Calculated properties

Crystal & Space group & System & Theory & Remark & Result \\
\hline
V2RuPt & C2/m & - & r2SCAN meta-GGA & - & V$_{zz}$(Pt) 7.83 ×10²¹ V/m²; platinum electric field gradient (EFG) asymmetry parameter 0.03 \\
monazite-type strontium chromate(VI) & - & on the r2SCAN structure & G₀W₀@PBE & - & calculated lowest direct bandgap 5.08 eV \\
double perovskite La$_2$ZnRhO$_6$ & - & - & r2SCAN shifted to the HSE06 gap & - & absorption coefficient at 589 nm from direct transitions 11 per μm \\
V$_2$Pt$_9$Au & P4/mmm, #123 & - & r2SCAN meta-GGA & - & absolute value of the nuclear quadrupole coupling constant of gold 81.8 MHz; maximum gold nuclear quadrupole resonance (NQR) frequency 40.9 MHz \\
Ti$_3$FeNi$_2$ & Cmmm, #65 & - & r2SCAN+SOC & - & MCA energy 0.036 meV per magnetic atom \\
magnesium tetraphosphide (MgP$_4$) & P2$_1$/c, #14 & - & HSE06+SOC & - & intrinsic S at 600 K -55 uV/K \\
LaVOTe$_2$ & C2/m, #12 & - & r2SCAN+SOC & - & MAE per unit volume 0.81 MJ/m³; MCA energy 0.59 meV per magnetic atom; anisotropy field B$_a$ 9.3 T; hardness parameter κ 4.62; upper limit of the energy product 10 kJ/m³ \\
In$_4$Sb$_2$S$_9$ & P-3c1, #165 & - & HSE06+SOC & - & intrinsic S$_{aa}$(900 K) -552 uV/K \\
RbHfH2Cl8 & P-1 & - & r2SCAN+rVV10 shifted to the HSE06 gap & - & absorption coefficient at 589 nm from direct transitions 9.9 per μm \\
ZrIrSi2 & Cmcm & - & r2SCAN meta-GGA & - & V$_{zz}$(Ir) 16.8 ×10²¹ V/m²; iridium electric field gradient (EFG) asymmetry parameter 0.74 \\
PdGeS$_3$ & C2/m, #12 & hole carriers & HSE06+SOC & - & Seebeck coefficient S at T = 600 K and doping concentration 1e+18 cm⁻³ 624 uV/K; Seebeck coefficient S at T = 600 K and doping concentration 1e+19 cm⁻³ 427 uV/K; Seebeck coefficient S at T = 600 K and doping concentration 1e+20 cm⁻³ 237 uV/K; Seebeck coefficient S at T = 600 K and doping concentration 1e+21 cm⁻³ 108 uV/K \\
BaCa$_2$Si$_3$O$_9$ & P-1, #2 & substitutional K on the Ba site, in the growth that favours it most & r2SCAN with HSE06 band edges & further charges may be stable & defect formation enthalpy with the Fermi energy at midgap -0.66 eV \\
cesium octafluororhenate(VII) (CsReF$_8$) & P4/nmm, #129 & hole carriers & HSE06+SOC & The holes are so heavy that they may hop rather than move in bands, which the calculation assumes & Seebeck coefficient S at T = 300 K and doping concentration 1e+18 cm⁻³ 844 uV/K; Seebeck coefficient S at T = 300 K and doping concentration 1e+19 cm⁻³ 646 uV/K; Seebeck coefficient S at T = 300 K and doping concentration 1e+20 cm⁻³ 447 uV/K; Seebeck coefficient S at T = 300 K and doping concentration 1e+21 cm⁻³ 244 uV/K \\
AgCuAl$_2$Se$_4$ & I-42m, #121 & - & r2SCAN meta-GGA & signs depend on the cell's orientation & r$_{63}$^el -0.42 pm/V; r$_{41}$^el -0.40 pm/V \\
IGZO (ZnInGaO$_4$) & R3m, #160 & - & r2SCAN+SOC & - & intrinsic S$_{aa}$(900 K) -752 uV/K; S$_c$ (undoped, 900 K) -974 uV/K \\
I4/mmm MoSi$_2$(001)/Cmcm HfSi$_2$(010) & - & - & r2SCAN+rVV10 & - & W$_{sep}$ 3.01 J/m^2; interfacial contact potential 0.14 eV \\